Calculated properties

Calculations on AlN (F-43m) (+2% uniaxial strain along [001]) with r2SCAN meta-GGA yield an E(ε) − E(0) of 2.652 meV atom⁻¹ and a uniaxial stress (+ tensile, − compressive) of 4.205 GPa.
Calculations on ordered Cd<sub>0.5</sub>Zn<sub>0.5</sub>O (R3m) (+1% biaxial strain in the (11-20) plane, other dimensions held) with SevenNet-l3i5+D3(BJ) (machine-learned potential) yield an E(ε) − E(0) of 2.399 meV atom⁻¹ and a mean in-plane stress (negative in compression) of 2.631 GPa.
Calculations on Ga3AlO6 (R3) (+3% biaxial strain in the (0001) plane) with GFN1-xTB (tight binding) yield an E(ε) − E(0) of 16.45 meV atom⁻¹ and a mean in-plane stress (negative in compression) of 8.174 GPa.
Calculations on ordered Ba<sub>0.5</sub>Sr<sub>0.5</sub>ZrO<sub>3</sub> (Amm2) (+2% biaxial strain in the (001) plane, other dimensions held) with rigid-ion Morse (force field) (remark: doubtful) yield an E(ε) − E(0) of 14.51 meV atom⁻¹ and a mean in-plane stress (negative in compression) of 7.561 GPa.
With MACE-MPA-0 (machine-learned potential), we obtain for breithauptite (NiSb) (P63/mmc) (-1% biaxial strain in the (0001) plane) an E(ε) − E(0) of 2.601 meV atom⁻¹ and a mean in-plane stress (negative in compression) of -2.367 GPa.
Calculations on SnPb<sub>7</sub>S<sub>4</sub>Se<sub>4</sub> (Cmmm) (-1.5% biaxial strain in the (100) plane) with r2SCAN meta-GGA yield an E(ε) − E(0) of 4.398 meV atom⁻¹ and a mean in-plane stress (negative in compression) of -1.709 GPa.
Calculations on Al<sub>5</sub>Zn<sub>2</sub> (C2/m) (+3% biaxial strain in the (001) plane) with DFT (PBE) (remark: doubtful) yield an E(ε) − E(0) of 10.76 meV atom⁻¹.
Calculations on SnHfSr<sub>2</sub>O<sub>6</sub> (C2/m) (-1% biaxial strain in the (001) plane) with DFT (PBE) yield an E(ε) − E(0) of 2.348 meV atom⁻¹ and a mean in-plane stress (negative in compression) of -2.755 GPa.
Calculations on Ga4PBi2Sb (I-42m) (+4.5% uniaxial strain along [001]) with PET-MAD-S 1.6 (machine-learned potential) yield an E(ε) − E(0) of 9.486 meV atom⁻¹ and a uniaxial stress (+ tensile, − compressive) of 2.468 GPa.
With DFT (PBEsol), we obtain for VInO<sub>3</sub> (R3c) (-3.6% uniaxial strain along [0001], other dimensions held) (remark: doubtful) an E(ε) − E(0) of 8.677 meV atom⁻¹.
Calculations on LiAsO<sub>3</sub> (lithium metaarsenate) (R-3c) (+1% biaxial strain in the (0001) plane) with SevenNet-0 (machine-learned potential) yield an E(ε) − E(0) of 1.086 meV atom⁻¹ and a mean in-plane stress (negative in compression) of 1.420 GPa.
With MACE-MPA-0 (machine-learned potential), we obtain for MnSnBi (Fmmm) (-2.25% biaxial strain in the (010) plane, other dimensions held) an E(ε) − E(0) of 8.986 meV atom⁻¹ and a mean in-plane stress (negative in compression) of -3.034 GPa.
Calculations on ferroelectric orthorhombic zirconium dioxide (-2.4% uniaxial strain along [100]) with DFT-LDA yield an E(ε) − E(0) of 6.676 meV atom⁻¹ and a uniaxial stress (+ tensile, − compressive) of -7.938 GPa.
Calculations on TaNb2N3 (Cm) (-2.4% biaxial strain in the (001) plane) with PET-OMAD-S (machine-learned potential) yield an E(ε) − E(0) of 25.62 meV atom⁻¹ and a mean in-plane stress (negative in compression) of -16.75 GPa.
With PET-MAD-S 1.6 (machine-learned potential), we obtain for Cu<sub>2</sub>Sc (I4/mmm) (+0.8% biaxial strain in the (001) plane) an E(ε) − E(0) of 0.829 meV atom⁻¹ and a mean in-plane stress (negative in compression) of 1.114 GPa.
Calculations on FeMnB<sub>8</sub> (P2/m) (+1.5% shear strain between [100] and [010]) with MACE-MPA-0 (machine-learned potential) yield an E(ε) − E(0) of 1.024 meV atom⁻¹ and a stress in shear of 3.065 GPa.